Simulation summary

We ran hybrid DFT (HSE06) on W on Hf's site next to a vacancy of O in monoclinic HfO2 (space group P21/c) (charge +2, spin 1, on the O site with 3 Hf at a mean 2.08 Å, about C1 symmetry, nucleus: O with 1 W at 2.02 Å and 3 Hf at 2.17 to 2.39 Å, 2.02 Å from the atom with the most spin) and found that its ¹⁷O A-tensor eigenvalue of smallest magnitude is 0.57 MHz, its intermediate-magnitude principal value of the ¹⁷O hyperfine tensor is 4.47 MHz, its ¹⁷O A-tensor eigenvalue of largest magnitude is -8.50 MHz and its core contribution to the ¹⁷O Fermi contact term is 2.37 MHz.